According to HSE06 on r2SCAN+rVV10 geometries, monoclinic (P21/c) HfO2 (clamped to the polar phase's (001) plane at +1% biaxial strain, in its own lowest orientation) (remark: not checked against measurements) has a relative energy with respect to the ferroelectric Pca2_1 film of -60.8 meV per formula unit.